Computed values

Task: estimate the PBEsol result for a 4-atom Ru cluster on monolayer WS2 (unreacted with the surface) (remark: the same calculation in r2SCAN+rVV10 missed its lab check).
Answer: energy of the heaped or upright form less the flat-lying form -1.10 eV

Task: estimate the RPBE on rescaled r2SCAN geometries result for a free-standing (110) slab, 1.24 nm thick, of cubic cobalt silicide CoSi (P2_13) (24-atomic-layer slab, Si-terminated on both sides, each cut 0.58 Å above the next Co/Si layer, transport along [1-10] at 300 K) (remark: not checked against measurements; functionals differ widely on its moments).
Answer: width-normalized ballistic conductance 3.59 G₀/nm, ballistic conductance per unit area 0.221 ×10¹⁵ S/m², per-area ballistic conductance ratio (G/A)/(G/A)_bulk 2.92, CRTA conductivity divided by the bulk value at identical τ 2.18 and majority-spin ballistic conductance fraction G_maj/(G_maj + G_min) 63 %

Q: What does G0W0@r2SCAN + r2SCAN relaxation energies give for Cr at the Al position in wurtzite AlN (P6_3mc) (remark: less sure for a partly filled d or f shell; a charge may not be stable; an unsure finite-size correction; the host's gap may be too narrow; not converged with the cell's size; not checked against measurements)?
A: The (2+/3+) triple donor level above the valence band is 0.35 eV.

Task: estimate the ωB97M-V//ωB97X-D3(BJ) result for the reactant complex of the gas-phase ligand exchange Co(CH2CHCH2)(CO)3 + AlCl3 → CoCl(CO)3 + Al(CH2CHCH2)Cl2 (singlet) (remark: not checked against measurements).
Answer: enthalpy change from the free reactants at 298 K -74.6 kJ mol⁻¹

Q: What does HSE06 on r2SCAN+rVV10 geometries give for C_N substitutional defect at the 180° DW on (11-20) in wz-AlN (armchair domain wall, defect charge -1, wall area per defect 107 Å², moving as a flat plane) (remark: not checked against measurements)?
A: The energy barrier for moving the defect-free domain wall over the same wall area is 2.017 eV.

Q: What does ωB97M-V//ωB97X-D3(BJ) give for the dissociation of gaseous AlCl3(C2H4)⁻ into AlCl3⁻ and C2H4 (remark: not checked against measurements)?
A: The dissociation energy at 0 K is 1.13 eV.

Task: estimate the DD-PBE0 result for As substituting for Si at the Σ5 (210)[001] symmetric tilt grain boundary in diamond-cubic Si (charge +1, one solute atom per 0.99 nm²) (remark: not checked against measurements; no finite-size charge correction).
Answer: E_seg,min (from a bulk Si substitutional site, negative if bound) -0.13 eV

Task: estimate the r2SCAN result for a regular Si-Si bond with added 2 H near the interface of nitrided SiO2 on Si(001) (1.2 Å on the silicon side of interface no. 1) (remark: one site in one model; not checked against measurements).
Answer: binding energy (positive if bound) relative to 2 separate atoms of interstitial H 8.6 Å into the Si (Fermi level at the VBM of Si) 2.36 eV, binding energy (positive if bound) relative to 2 separate atoms of interstitial H 8.6 Å into the Si (Fermi level at mid-gap of Si) 3.11 eV and binding energy (positive if bound) relative to 2 separate atoms of interstitial H 8.6 Å into the Si (Fermi level at the CBM of Si) 3.12 eV

Task: estimate the rev-vdW-DF2 result for a single BN sheet on a polar monolayer Al2Se3 substrate of the α-In2Se3 structure type (√7×√7 on √3×√3 cells, rotated by 11°, the polar layer strained to fit, as the polar layer's dipole switches from away from BN to toward it) (remark: not checked against measurements).
Answer: change in total energy per unit area 0.34 meV/Å², change in the vacuum electrostatic potential offset V_top − V_bottom 3.358 V, ΔVBO (BN VBM − polar-layer VBM) -1.672 eV and change in the interlayer electrostatic potential offset (mean over BN atoms minus mean over polar-layer atoms) 1.663 V

Q: What does ωB97M-V/SMD//B3LYP-D4 give for Ti–O hydrolysis (cluster: Ti(OH)3-OTi(OH)3, model for: TiO2, reagent and solvent: water) (hydrolysis in pure H₂O, 3 explicit waters in addition to the reactants) (remark: this method missed its lab check; includes the metal's uptake of water; the metal may hold too few waters; forms with a further bridge, which can be much lower, were left out)?
A: The Gibbs energy change ΔG for forming the prereaction complex from the separated reactants at 25 °C is 5.3 kJ mol⁻¹, the ΔG(separated reactants → TS) at 25 °C for Ti–O rupture is 46.4 kJ mol⁻¹ and the ΔG(separated reactants → product complex) at 25 °C is 35.3 kJ mol⁻¹.

Task: estimate the PBE0-D3(BJ)//ωB97X-D3(BJ) result for the electron-attachment-induced fragmentation of vapor-phase CH2 into CH⁻ and neutral H (remark: not checked against measurements).
Answer: thermodynamic threshold (T = 0 K) 3.11 eV

Q: What does r2SCAN give for an O atom (bonded to 1 In and 2 Ga; 3.35 Å from the defect) at an O vacancy (charge +2; the missing O was bonded to 1 In, 1 Ga and 2 Zn; nearest metals Zn at 1.9 Å, Ga at 2.0 Å, In at 2.0 Å, Zn at 2.7 Å and Zn at 3.7 Å) in amorphous InGaZnO_x (In/Ga/Zn molar ratio 2/1/1) (remark: such values missed their lab check; a learned potential made the glass; includes a lasting rearrangement of the glass)?
A: The electric quadrupole coupling constant C_Q of the O-17 nucleus is 4.96 MHz and the quadrupolar asymmetry parameter ηQ is 0.89.